First-principles data

Al₃GaP₄ (space group P4̄3m, No. 215), Ba(Ga), ordered alloy by DD-RSH-CAM -> shortest Ba–P bond length, q = +1 2.85 angstrom, barium displacement from the lattice site in the +1 charge state 0.78 angstrom, shortest Ba–P bond length, q = 0 2.85 angstrom, barium displacement from the lattice site in the 0 charge state 0.68 angstrom, shortest Ba–P bond length, q = -1 2.88 angstrom, barium displacement from the lattice site in the -1 charge state 0.36 angstrom
Al₃InP₄ (space group P4̄3m, No. 215), Ba(In), ordered alloy by DD-RSH-CAM -> shortest Ba–P bond length, q = +1 2.89 angstrom, barium displacement from the lattice site in the +1 charge state 0.83 angstrom, shortest Ba–P bond length, q = 0 2.86 angstrom, barium displacement from the lattice site in the 0 charge state 0.47 angstrom, shortest Ba–P bond length, q = -1 2.88 angstrom, barium displacement from the lattice site in the -1 charge state 0.13 angstrom
Ga3AlP4 (space group P-43m), Ba on Al's site, an ordered alloy by DD-RSH-CAM (remark: this charge state isn't settled) -> shortest Ba–P bond length, q = +2 2.93 angstrom, barium displacement from the lattice site in the +2 charge state 1.01 angstrom